First-principles data

Task: estimate the DFT (r2SCAN) result for YbCdGe (space group P-62m).
Answer: imaginary part of the interband dielectric function at 0.5 eV 34, imaginary part of the interband dielectric function at 0.75 eV 39, imaginary part of the interband dielectric function at 1 eV 18, imaginary part of the interband dielectric function at 1.25 eV 16, imaginary part of the interband dielectric function at 1.5 eV 15 and imaginary part of the interband dielectric function at 2 eV 31